Calculated properties

We ran WC on WMoGe2Si2 (Cm) and found that its computed band gap is 0.00 eV.